cubic indium sesquioxide, hydrogen interstitial neighboring substitutional carbon on the oxygen site, net spin 0 μB at charge +3 and 1 μB at charge +2, in a metastable form at charge +3 by HISS (remark: it has rearranged away from the named sites; one charge is never the lowest (negative U); such barriers missed their lab check, and real ones can be far lower) -> Marcus capture barrier (electron capture at charge +3) 0.02 eV
4H-carborundum, fluorine interstitial neighboring substitutional chlorine on the carbon site, on the quasi-cubic site of C, net spin 0 μB at charge +2 and 1 μB at charge +1 by r2SCAN (remark: such barriers missed their lab check, and real ones can be far lower) -> Marcus capture barrier (electron capture at charge +2) 0.06 eV, classical capture barrier from the configuration-coordinate curves (hole capture at charge +1) 0.64 eV, Marcus capture barrier (hole capture at charge +1) 0.86 eV
alpha-aluminium oxide (space group R3̄c), substitutional carbon on the aluminum site, net spin 2 μB at charge +3 and 1 μB at charge +2 by HSE06 (remark: from an extrapolated curve; such barriers missed their lab check, and real ones can be far lower) -> Marcus capture barrier (hole capture at charge +2) 0.19 eV
C-type yttrium(III) oxide, substitutional copper on the yttrium site, on the Y site with 6 O neighbours at a mean 2.28 Å, net spin 1 μB at charge +1 and 2 μB at charge 0, in a metastable form at charge +1 by DD-r2SCAN (remark: may be a broken-symmetry spin state; the carrier changes its orbital on the way; the host also self-traps holes; such barriers missed their lab check, and real ones can be far lower) -> Marcus capture barrier (hole capture at charge 0) 0.00 eV
wurtzite beryllia, beryllium vacancy, net spin 3 μB at charge +1 and 2 μB at charge 0 by HSE06 (remark: the carrier changes its orbital on the way; such barriers missed their lab check, and real ones can be far lower) -> Marcus capture barrier (hole capture at charge 0) 0.01 eV
monoclinic indium gallium zinc oxide (space group P2/m), substitutional tungsten on the indium site neighboring substitutional tin on the indium site, with its cations ordered, on the In site with 6 O neighbours at a mean 2.19 Å and the In site with 6 O neighbours at a mean 2.19 Å, net spin 1 μB at charge +3 and 2 μB at charge +2, in a metastable form at charge +2 by DD-r2SCAN (remark: the pair isn't bound at some charges; the carrier changes its orbital on the way; such barriers missed their lab check, and real ones can be far lower) -> Marcus capture barrier (electron capture at charge +3) 0.00 eV, Marcus capture barrier (hole capture at charge +2) 0.70 eV
monoclinic gallia, substitutional vanadium on the gallium site, on the Ga site with 6 O neighbours at a mean 2.00 Å, net spin 0 μB at charge +2 and 1 μB at charge +1, in a metastable form at charge +2 by DD-r2SCAN (remark: such barriers missed their lab check, and real ones can be far lower) -> Marcus capture barrier (electron capture at charge +2) 1.66 eV
wurtzite AlN (space group P63mc), Cr on Al's site, net spin 2 μB at charge +1 and 3 μB at charge 0 by HISS (remark: such barriers missed their lab check, and real ones can be far lower) -> Marcus capture barrier (electron capture at charge +1) 2.35 eV, classical capture barrier from the configuration-coordinate curves (hole capture at charge 0) 0.88 eV, Marcus capture barrier (hole capture at charge 0) 0.65 eV
periclase (magnesia), oxygen self-interstitial, net spin 0 μB at charge 0 and 1 μB at charge -1 by HSE06 (remark: one charge is never the lowest (negative U); from an extrapolated curve; such barriers missed their lab check, and real ones can be far lower) -> Marcus capture barrier (electron capture at charge 0) 0.30 eV, Marcus capture barrier (hole capture at charge -1) 0.26 eV
monoclinic zirconium oxide (space group P2₁/c), nitrogen interstitial, net spin 0 μB at charge -1 and 1 μB at charge -2 by r2SCAN (remark: a lower electronic state was found; one charge is never the lowest (negative U); one vibration describes it poorly; the host also self-traps holes; from an extrapolated curve; such barriers missed their lab check, and real ones can be far lower) -> Marcus capture barrier (hole capture at charge -2) 0.06 eV
monoclinic hafnium dioxide, oxygen vacancy neighboring substitutional silicon on the hafnium site, on the O site with 3 Hf neighbours at a mean 2.08 Å, net spin 0 μB at charge 0 and 1 μB at charge -1 by r2SCAN (remark: one vibration describes it poorly; the host also self-traps holes; from an extrapolated curve; such barriers missed their lab check, and real ones can be far lower) -> Marcus capture barrier (hole capture at charge -1) 1.20 eV
rutile (titania), substitutional mercury on the titanium site, net spin 0 μB at charge 0 and 1 μB at charge -1, in a metastable form at charge 0 by r2SCAN (remark: one charge is never the lowest (negative U); depends on the cell's size; such barriers missed their lab check, and real ones can be far lower) -> Marcus capture barrier (electron capture at charge 0) 0.50 eV
2H-tungsten disulphide, substitutional carbon on the sulfur site, net spin 0 μB at charge 0 and 1 μB at charge -1 by DD-r2SCAN (remark: such barriers missed their lab check, and real ones can be far lower) -> Marcus capture barrier (hole capture at charge -1) 0.48 eV
zinc-blende indium(III) phosphide, substitutional bismuth on the indium site, net spin 0 μB at charge +2 and 1 μB at charge +1 by r2SCAN (remark: such barriers missed their lab check, and real ones can be far lower) -> Marcus capture barrier (electron capture at charge +2) 1.05 eV, classical capture barrier from the configuration-coordinate curves (hole capture at charge +1) 0.03 eV, Marcus capture barrier (hole capture at charge +1) 0.03 eV
diamond cubic elemental silicon (space group Fd3̄m), platinum at a substitutional site neighboring bismuth at a substitutional site, net spin 0 μB at charge +1 and 1 μB at charge 0 by HSE06 (remark: the spin is unsure; the carrier changes its orbital on the way; such barriers missed their lab check, and real ones can be far lower) -> Marcus capture barrier (electron capture at charge +1) 0.22 eV, Marcus capture barrier (hole capture at charge 0) 0.12 eV
zinc-blende SiGe, substitutional zinc on the silicon site, an ordered alloy, net spin 1 μB at charge -1 and 0 μB at charge -2 by HISS (remark: from an extrapolated curve; such barriers missed their lab check, and real ones can be far lower) -> Marcus capture barrier (electron capture at charge -1) 0.56 eV, classical capture barrier from the configuration-coordinate curves (hole capture at charge -2) 0.31 eV, Marcus capture barrier (hole capture at charge -2) 0.16 eV
wurtzite gallium(III) nitride (space group P6₃mc), gallium vacancy neighboring substitutional zinc on the gallium site, net spin 3 μB at charge -1 and 2 μB at charge -2 by HSE06 (remark: the spin is unsure; the pair isn't bound at some charges; such barriers missed their lab check, and real ones can be far lower) -> Marcus capture barrier (electron capture at charge -1) 0.53 eV